{"compound": "WMoS2Te2", "space_group": "Cm", "system": "sheet, 2 layers", "method": "r2SCAN+D3(BJ)", "cleavage energy [J m⁻²]": 0.42}
{"compound": "hexagonal niobium vanadium nitride NbVN2(11-20) surface", "space_group": "P-6m2, #187", "system": "7.2 Å film", "method": "DFT (PBEsol)", "mean nearest-neighbour (NN) spacing [angstrom]": 1.999, "distance between the top and bottom atomic planes of the slab [angstrom]": 5.710, "shortest interatomic contact [angstrom]": 1.884}
{"compound": "monoclinic Ga2Al2GeO8(001) surface", "space_group": "C2/m, #12", "system": "15.2 Å film", "method": "DFT (PBEsol)", "ionization potential (IP) [eV]": 6.76}
{"compound": "1T-SnSe2", "space_group": "P-3m1", "system": "sheet, 4 layers", "method": "PBE+D3(BJ)", "mean nearest-neighbour (NN) spacing [angstrom]": 2.726, "vertical distance between the top and bottom atoms [angstrom]": 21.24, "mean interlayer spacing ⟨d⟩ [angstrom]": 6.018}